{"compound": "Al substituting for Ru at the Σ5 (310)[001] symmetric tilt grain boundary in RuAl with the CsCl structure", "system": "occupying an Ru lattice site 1.7 Å away from the interface plane, one antisite in 0.84 nm²", "method": "DFT (r2SCAN)", "remark": "not checked against measurements", "ΔE_seg from a substitutional site in bulk RuAl (negative = attractive) [eV]": 0.19}
{"compound": "a-HfO2/a-SiO2 between TiN(001) electrodes with 1.7 extra O atoms per nm²", "system": "Ti vacancy (in the electrode's outer plane against the amorphous HfO2; nearest its centre are N at 2.1 Å, N at 2.2 Å and N at 2.2 Å) in a stack", "method": "PBEsol on r2SCAN geometries", "remark": "atoms' shifts narrowly missed their lab check; one small model of the interface; the stack has a lower, rebuilt form", "change in Ti 2p binding energy on introducing the defect (initial-state model, 2-atom average at 2.9 Å from the defect centre) [eV]": -0.04, "initial-state ΔBE(Ti 2p) due to the defect (single atom, lower ΔBE of 2 site types 3.0 Å from defect center) [eV]": -0.06, "mean defect-induced chemical shift of the titanium 2p binding energy (initial state, 2 atoms, higher-valued of 2 environments at 3.0 Å from the defect centre) [eV]": 0.03, "initial-state contribution to the defect-induced Hf 4f binding-energy shift of an atom 3.0 Å from the defect's center [eV]": -0.29, "initial-state contribution to the defect-induced Hf 4f binding-energy shift of an atom 3.2 Å from the defect's center [eV]": -0.19, "initial-state contribution to the defect-induced O 1s binding-energy shift of an atom 3.5 Å from the defect's center [eV]": -0.07}
{"compound": "GaN(10-10), with one OH on each top Ga and one H on each top N, after adsorbing 1.0 HCl per nm²", "system": "0.99 nm² cell", "method": "r2SCAN+rVV10", "remark": "a rebuilt layer, which a real surface needn't reach", "q_Cl from Bader charge analysis, averaged over added Cl with 1 Ga in the first coordination shell [e]": -0.64, "average Cl–Ga bond length of added Cl bonded to 1 Ga [Å]": 2.189}
{"compound": "single Ti impurity atom in glassy SiOₓ with x = 1.5", "system": "most stable site in each amorphous cell, cell-averaged", "method": "PBEsol on r2SCAN geometries", "remark": "not checked against measurements; the glass is a bond-switching model; charge or spin leaves the guest in some cells", "E(2+/+) - E_VBM [eV]": 0.28, "E(+/0) - E_VBM [eV]": 1.49}
{"compound": "2H-AlN", "system": "Hf_Al-Vac_N pair, charge 0, spin 1, about Cs symmetry, nucleus: N with 4 Al at 1.87 to 1.92 Å, 3.63 Å from the atom with the most spin, mean of 2 alike", "method": "hybrid DFT (HSE06)", "a_iso(¹⁴N) [MHz]": 9.21, "nitrogen-14 anisotropic hyperfine parameter (A∥ − a)/2 [MHz]": 1.23, "quadrupolar coupling constant C_Q for nitrogen-14 [MHz]": -0.14, "EFG asymmetry parameter η": 0.74, "N↑ − N↓ in the atom's Voronoi cell [electrons]": 0.053, "l = 0 projected spin population in the atom's PAW sphere [electrons]": 0.006}
{"compound": "monoclinic Ga2O3", "system": "Be_Ga-In_Ga pair, charge -1, on the Ga site with 4 O at 1.84 to 1.87 Å and the Ga site with 6 O at 1.94 to 2.07 Å, atom: In with 6 O at 2.08 to 2.27 Å, part of the defect", "method": "r2SCAN ΔSCF", "remark": "such values missed their lab check, which had only other elements", "In 3d XPS chemical shift vs. In on the Ga site (q = 0) [eV]": -0.36, "In 3d initial-state CLS vs. In_Ga (q = 0) [eV]": -0.36, "final-state contribution to the In 3d core-level shift relative to In on the Ga site in charge state 0 [eV]": 0.00}
{"compound": "SiH3N(CH3)2 adsorbate on tetragonal MoSi2(112) (Si termination) precovered with PF3 at 4.0 nm⁻²", "system": "periodic surface cell of 1.24 square nanometres", "method": "r2SCAN+rVV10//rev-vdW-DF2", "remark": "the same calculation in rev-vdW-DF2 missed its lab check on clean surfaces; the surface itself rearranges; the layer rearranges into a lower form than its reference; an adsorbed state may be short-lived; the layer has a lower arrangement that the search missed; the search may have missed a lower arrangement of the layer", "adsorbate binding energy (negative = attractive) [eV]": -0.53}
{"compound": "bare Pd(111)", "system": "O atom (in C5MoO5; bonded to C and Mo) of reacted Mo(CO)6 (split into C5MoO5 (on Pd) and CO (on Pd)), coverage 0.95 per nm²", "method": "r2SCAN+rVV10", "remark": "other products may be lower", "d(O–C) [Å]": 1.21, "d(O–Mo) [Å]": 2.36, "height above the topmost non-hydrogen atom of the adsorbate-free surface [Å]": 2.5}
{"compound": "the reaction (CH3)3CNH2* → CH3C(CH2)(CH3)NH2* + H* on Mo(110) precovered with 2.7 CH2CHCH2 per nm²", "system": "1.12 nm² cell", "method": "RPBE//rev-vdW-DF2", "ΔE_TS relative to the clean surface (gas-phase reference for both) [eV]": 0.78}
{"compound": "otherwise hydrogen-terminated Si(110) surface", "system": "band of the bend of SiH bonded to three Si (2 modes per cell) beside the reacting site before the step H2O(g) → OH* + H* (at two bonded surface atoms (bare Si and bare Si)), slab model with a cell area of 1.3 nm²", "method": "DFT-PBEsol", "remark": "not checked against measurements; rough, from few k-points", "in-plane IR intensity per cell (x + y) [km/mol]": 560}
{"compound": "SiC", "space_group": "F-43m", "system": "interstitial oxygen at the 90° Shockley partial with an carbon core, Burgers vector 1/6⟨112⟩, line along ⟨110⟩, glide plane (111), core structure: glide set, with the double-period reconstruction, one defect per 12.3 Å of line", "method": "DFT (r2SCAN)", "remark": "this method missed its lab check in Si; the core shifts or is rebuilt, so it depends on the defects' spacing", "dislocation binding energy for a Fermi level 0.52 eV above the valence band maximum, positive if attractive [eV]": 5.16, "dislocation binding energy for a Fermi level 1.72 eV above the valence band maximum, positive if attractive [eV]": 3.37}
{"compound": "Bi-substituted GaN (P63mc, N-site dopant fraction 6.25%, dopant concentration 2.7×10²¹ cm⁻³)", "system": "neutral dopants arranged periodically, fixed undoped r2SCAN cell, without spin-orbit interaction", "method": "DFT (r2SCAN)", "remark": "not checked against measurements; the doped cell is a semimetal", "computed mean energy of the second-lowest impurity band in the gap above the valence band edge [eV]": 1.34, "computed E_min − E_VBM of the second-lowest impurity band in the gap [eV]": 1.01, "computed top of the second-lowest impurity band in the band gap, measured from the valence band maximum [eV]": 2.70, "occupancy of the second-lowest band of impurity states in the forbidden gap [%]": 100, "Bi character of the second-lowest impurity band in the band gap [%]": 34, "share on Bi's neighbours of the second-lowest impurity band in the gap [%]": 22}